Q: What does r2SCAN+rVV10 give for B3CRu2 (Pmn21)?
A: The mean density of states in a window of roughly ±0.4 eV centred on EF is 0.430 states/eV per atom.

Task: estimate the DFT-PBEsol result for CoLu4Sn8 (Pmm2) ((001) biaxial strain, ε = +0.5%).
Answer: mean density of states in a window of roughly ±0.4 eV centred on EF 0.499 states/eV per atom, elastic strain energy 0.431 meV per atom and average in-plane normal stress (+ tensile, − compressive) 0.627 GPa

Task: estimate the DFT (LDA) result for Ta3VC4 (Cmmm).
Answer: mean density of states in a window of roughly ±0.4 eV centred on EF 0.381 states/eV per atom

Task: estimate the DFT-PBEsol result for orthorhombic LaBCO (external pressure of 5 GPa).
Answer: mean density of states in a window of roughly ±0.4 eV centred on EF 0.335 states/eV per atom

Q: What does DFT-PBEsol give for Mn2Ti Laves phase (-3% uniaxial deformation along [1-100])?
A: The mean density of states in a window of roughly ±0.4 eV centred on EF is 1.260 states/eV per atom, the elastic strain energy is 5.812 meV per atom and the axial stress under uniaxial loading (tensile positive) is -5.245 GPa.

Q: What does DFT (LDA) give for Se8Sn3Ti (C2/m) ((100) biaxial strain, ε = +2%)?
A: The mean density of states in a window of roughly ±0.4 eV centred on EF is 0.276 states/eV per atom.

Task: estimate the DFT-PBEsol result for AlFe4Zr (Pmma) (nonmagnetic calculation).
Answer: mean density of states in a window of roughly ±0.4 eV centred on EF 1.571 states/eV per atom and relative energy vs. the run started from ferromagnetic order 132.3 meV per Fe atom

Task: estimate the DFT (LDA) result for Al2In4N5P (P3m1) (lattice fixed to that of Ga4Al2N5P).
Answer: mean density of states in a window of roughly ±0.4 eV centred on EF 0.039 states/eV per atom

Task: estimate the DFT-PBE result for hexagonal pentatantalum trisilicide ((0001) biaxial strain, ε = -1%).
Answer: mean density of states in a window of roughly ±0.4 eV centred on EF 0.609 states/eV per atom, elastic strain energy 4.809 meV per atom and average in-plane normal stress (+ tensile, − compressive) -4.817 GPa

Q: What does DFT-PBEsol give for N7Nb2Ta2V3 (C2/m) (+2.4% (001) biaxial strain, out-of-plane dimension fixed)?
A: The mean density of states in a window of roughly ±0.4 eV centred on EF is 0.611 states/eV per atom, the elastic strain energy is 21.73 meV per atom and the average in-plane normal stress (+ tensile, − compressive) is 14.07 GPa.

Task: estimate the DFT (r2SCAN) result for Ga4Na9 (Cmcm).
Answer: mean density of states in a window of roughly ±0.4 eV centred on EF 0.377 states/eV per atom

Q: What does DFT (LDA) give for CoNi6Pt7 (C2/m)?
A: The mean density of states in a window of roughly ±0.4 eV centred on EF is 1.509 states/eV per atom, the spin polarization near EF is -25.68 % and the largest local spin magnetic moment μ_spin is 1.761 Bohr magnetons.

Q: What does DFT (r2SCAN) give for HfZrN2 (Fdd2)?
A: The mean density of states in a window of roughly ±0.4 eV centred on EF is 0.238 states/eV per atom.

Task: estimate the AM05 result for Hf2N6TaZr3 (P3m1) ((0001) biaxial strain, ε = -3%).
Answer: mean density of states in a window of roughly ±0.4 eV centred on EF 0.300 states/eV per atom, elastic strain energy 40.44 meV per atom and average in-plane normal stress (+ tensile, − compressive) -19.92 GPa

Task: estimate the DFT-PBEsol result for CN4Nb4SiTa4 (C222) (-4.5% (001) biaxial strain, out-of-plane dimension fixed).
Answer: mean density of states in a window of roughly ±0.4 eV centred on EF 0.378 states/eV per atom, elastic strain energy 115.3 meV per atom and average in-plane normal stress (+ tensile, − compressive) -35.71 GPa

Task: estimate the DFT-PBEsol result for HfO8Ti2W (P-4m2) ((110) biaxial strain, ε = +3%) (remark: doubtful).
Answer: mean density of states in a window of roughly ±0.4 eV centred on EF 0.449 states/eV per atom and spin polarization near EF 49.56 %

Q: What does rSCAN give for CoNiSi4 (I41/amd) (+0.8% uniaxial deformation along [110])?
A: The mean density of states in a window of roughly ±0.4 eV centred on EF is 0.182 states/eV per atom.

Q: What does optB88-vdW give for Cr7N8V (P3m1)?
A: The mean density of states in a window of roughly ±0.4 eV centred on EF is 0.630 states/eV per atom.

Task: estimate the PW91 result for AlN3Zr4 (P63/mmc).
Answer: mean density of states in a window of roughly ±0.4 eV centred on EF 0.269 states/eV per atom

Q: What does revPBE give for hexagonal copper(II) sulphide (uniaxially strained by +3.6% along [0001], zero transverse strain)?
A: The mean density of states in a window of roughly ±0.4 eV centred on EF is 0.350 states/eV per atom, the elastic strain energy is 9.587 meV per atom and the axial stress under uniaxial loading (tensile positive) is 4.430 GPa.

Task: estimate the WC result for PbSi3Zr2 (C2/m).
Answer: mean density of states in a window of roughly ±0.4 eV centred on EF 0.337 states/eV per atom

Q: What does DFT-PBE give for AlC4Hf6Si (P-6m2)?
A: The mean density of states in a window of roughly ±0.4 eV centred on EF is 0.250 states/eV per atom.

Task: estimate the DFT-PBE result for NbS8SbSr4 (C2/m) (lattice fixed to that of Ba4SbNbS8) (remark: doubtful: the average over energy may be far from the value at the Fermi level itself, and can even change the other way).
Answer: mean density of states in a window of roughly ±0.4 eV centred on EF 0.169 states/eV per atom

Task: estimate the DFT (LDA) result for Mn3S4 (Fd-3m) (remark: not the ground state).
Answer: mean density of states in a window of roughly ±0.4 eV centred on EF 0.703 states/eV per atom, spin polarization near EF -61.52 % and largest local spin magnetic moment μ_spin 3.882 Bohr magnetons

Task: estimate the LAK result for HfO2Sn (P321) (lattice fixed to that of HfTiO2).
Answer: mean density of states in a window of roughly ±0.4 eV centred on EF 0.264 states/eV per atom

Q: What does BLYP give for Zr4Ir7Co (C2/m)?
A: The mean density of states in a window of roughly ±0.4 eV centred on EF is 0.982 states/eV per atom.

Q: What does WC give for Al4Co15 (P4/mmm)?
A: The mean density of states in a window of roughly ±0.4 eV centred on EF is 1.478 states/eV per atom, the spin polarization near EF is -63.50 % and the largest local spin magnetic moment μ_spin is 1.792 Bohr magnetons.

Q: What does DFT (r2SCAN) give for MoSe9W2 (Cmmm)?
A: The mean density of states in a window of roughly ±0.4 eV centred on EF is 0.731 states/eV per atom.

Task: estimate the DFT (r2SCAN) result for MoN2Ti3 (C2221).
Answer: mean density of states in a window of roughly ±0.4 eV centred on EF 0.636 states/eV per atom

Q: What does DFT-PBEsol give for Pb2Si4CGe5 (P3m1) (on the lattice of Sn2Si4CGe5)?
A: The mean density of states in a window of roughly ±0.4 eV centred on EF is 0.217 states/eV per atom.

Task: estimate the r2SCAN+D3(BJ) result for Mo3Se3Te5W (Pm) (+3% (001) biaxial strain, out-of-plane dimension fixed).
Answer: mean density of states in a window of roughly ±0.4 eV centred on EF 0.299 states/eV per atom, elastic strain energy 24.14 meV per atom and average in-plane normal stress (+ tensile, − compressive) 5.104 GPa

Q: What does DFT-PBEsol give for Ag5In3Sb4 (Pmm2) ([001], [010] shear strain component = +3.6%) (remark: doubtful)?
A: The mean density of states in a window of roughly ±0.4 eV centred on EF is 0.378 states/eV per atom.